Task: estimate the r2SCAN+rVV10 on r2SCAN geometries result for the recoil ejection of TiO from the surface of initially clean TiN(100) with 2.8 O atoms added per nm² (kick along the outward normal to the group TiO as a whole, which has 5 Ti-N bonds to the surface and whose Ti lies 1.65 Å below the highest atom, 0.71 nm² cell at 0 K) (remark: not checked against measurements).
Answer: energy cost of removing a neutral TiO group with both fragment and surface held rigid 7.74 eV

Q: What does HSE06 on r2SCAN geometries give for the recoil ejection of NH4 from the surface of rearranged form of amorphous Si3N4 with NH2 and NH, then modified (added HCl: 5.2 per nm²) (kick along the outward normal to the group NH4 as a whole, which has no covalent bonds to the surface and whose N lies 1.01 Å below the highest atom, 1.16 nm² cell at 0 K) (remark: not checked against measurements; it's an ion on the surface but leaves neutral, so this includes moving an electron; a learned potential made the glass)?
A: The energy cost of removing a neutral NH4 group with both fragment and surface held rigid is 5.72 eV.

Q: What does HSE06 on r2SCAN geometries give for the recoil ejection of H from the surface of rearranged form of amorphous SiO2 with OH (kick along the outward normal to the H atom, which has 1 H-O bond to the surface and is outermost, 1.45 nm² cell at 0 K) (remark: not checked against measurements; a learned potential made the glass)?
A: The E_removal (neutral H to infinite separation, unrelaxed) is 5.52 eV.

Task: estimate the HSE06 on r2SCAN geometries result for the recoil ejection of F from the surface of Si0.5Ge0.5(100)-(2×1), with one H on each dimer atom, then modified (H replaced by F: 1.6 per nm²) (kick along the outward normal to the F atom, which has 1 F-Si bond to the surface and is outermost, 1.22 nm² cell at 0 K) (remark: not checked against measurements).
Answer: E_removal (neutral F to infinite separation, unrelaxed) 5.74 eV

Q: What does PBEsol on r2SCAN geometries give for the recoil ejection of Cl from the surface of chlorine-terminated silicon (100) in the 2×1 reconstruction (one Cl at each end of every dimer) (kick 25° from the outward normal at a random open azimuth to the Cl atom, which has 1 Cl-Si bond to the surface and is outermost, 1.18 nm² cell at 0 K) (remark: the same calculation in r2SCAN missed its lab check on differences between elements' cohesive energies)?
A: The E_removal (neutral Cl to infinite separation, unrelaxed) is 4.33 eV.

Q: What does PBEsol on r2SCAN geometries give for the recoil ejection of Al from the surface of bare α-Al2O3(0001) (kick along the outward normal to the Al atom, which has 6 Al-O bonds to the surface and lies 1.01 Å below the highest atom, 1.37 nm² cell at 0 K) (remark: not checked against measurements)?
A: The E_removal (neutral Al to infinite separation, unrelaxed) is 16.45 eV.

Q: What does r2SCAN+rVV10 on r2SCAN geometries give for the recoil ejection of O from the surface of uncovered (-111) face of HfO2 in the monoclinic phase (kick along the outward normal to the O atom, which has 3 O-Hf bonds to the surface and lies 0.46 Å below the highest atom, 1.31 nm² cell at 0 K) (remark: not checked against measurements)?
A: The E_removal (neutral O to infinite separation, unrelaxed) is 9.79 eV.

Q: What does DFT-r2SCAN give for the recoil ejection of Br from the surface of (111)-oriented copper with 9.1 × 10¹⁴ bromine atoms/cm² added to its bare surface (kick along the outward normal to the Br atom, which has 1 Br-Cu bond to the surface and is outermost, 0.66 nm² cell at 0 K) (remark: this method missed its lab check on differences between elements' cohesive energies)?
A: The E_removal (neutral Br to infinite separation, unrelaxed) is 2.35 eV.

Q: What does HSE06 on r2SCAN geometries give for the recoil ejection of GeCl from the surface of Ge(100)-(2×1), with one Cl on each dimer atom (kick along the outward normal to the group GeCl as a whole, which has 3 Ge-Ge bonds to the surface and whose Ge lies 2.03 Å below the highest atom, 1.28 nm² cell at 0 K) (remark: the same calculation in r2SCAN missed its lab check on differences between elements' cohesive energies)?
A: The energy cost of removing a neutral GeCl group with both fragment and surface held rigid is 4.87 eV.

Q: What does DFT-r2SCAN give for the recoil ejection of F from the surface of rearranged form of fluorinated β-Ga2O3(010), with terminal F and bridging F (kick along the outward normal to the F atom, which has 1 F-Ga bond to the surface and is outermost, 1.37 nm² cell at 0 K) (remark: not checked against measurements)?
A: The E_removal (neutral F to infinite separation, unrelaxed) is 5.16 eV.

Task: estimate the DFT-r2SCAN result for the recoil ejection of O from the surface of clean NiO(100) surface (kick along the outward normal to the O atom, which has 5 O-Ni bonds to the surface and is outermost, 1.38 nm² cell at 0 K) (remark: not checked against measurements).
Answer: E_removal (neutral O to infinite separation, unrelaxed) 6.92 eV

Q: What does DFT-r2SCAN give for the recoil ejection of Ru from the surface of pristine ruthenium (0001) surface (kick along the outward normal to the Ru atom, which has 9 Ru-Ru bonds to the surface and is outermost, 0.76 nm² cell at 0 K) (remark: this method missed its lab check on differences between elements' cohesive energies)?
A: The E_removal (neutral Ru to infinite separation, unrelaxed) is 8.07 eV.

Task: estimate the PBEsol on r2SCAN geometries result for the recoil ejection of F from the surface of (110)-oriented tungsten with 3.5 × 10¹⁴ fluorine atoms/cm² added to its bare surface (kick along the outward normal to the F atom, which has 2 F-W bonds to the surface and is outermost, 0.85 nm² cell at 0 K) (remark: the same calculation in r2SCAN missed its lab check on differences between elements' cohesive energies).
Answer: E_removal (neutral F to infinite separation, unrelaxed) 5.58 eV

Task: estimate the HSE06 on r2SCAN geometries result for the recoil ejection of O from the surface of bare α-MoO3(010) (kick along the outward normal to the O atom, which has 1 O-Mo bond to the surface and is outermost, 1.29 nm² cell at 0 K) (remark: not checked against measurements; may be a few % off, from the pseudopotentials).
Answer: E_removal (neutral O to infinite separation, unrelaxed) 6.23 eV

Task: estimate the PBEsol on r2SCAN geometries result for the recoil ejection of H from the surface of initially bare Mo(110), then modified (added H: 4.8 per nm²) (kick along the outward normal to the H atom, which has 3 H-Mo bonds to the surface and is outermost, 0.84 nm² cell at 0 K) (remark: the same calculation in r2SCAN missed its lab check on differences between elements' cohesive energies).
Answer: E_removal (neutral H to infinite separation, unrelaxed) 3.23 eV